Computed values

r2SCAN+rVV10 run on amorphous SiO2 with a surface OH density of 4.1 nm⁻², band of the O-H stretch of weakly hydrogen-bonded OH bonded to Si (2 modes per cell) at the reacting site before the step O-H* + O-MoOCl3* → (O)2MoOCl2* + HCl (earlier: MoOCl4 binds at O-H and loses Cl as HCl), 1.5 nm² cell (remark: such values missed their lab check in r2SCAN+rVV10; one small patch, and a learned potential made the glass; rough for a hydrogen-bonded group) finished: anharmonic vibrational frequency in the Morse approximation = 3544 cm⁻¹